Computed values

* Sn2Ti2S7Se, two-dimensional structure, +3.2% uniaxial strain along a shortest lattice vector: optB88-vdW theoretical band gap 0.00 eV
* YTaO4 (space group P-4m2): r²SCAN theoretical band gap 2.81 eV [observed: YTaO4 (phase not stated): optical gap = 5.0 eV (luminescence excitation spectrum)]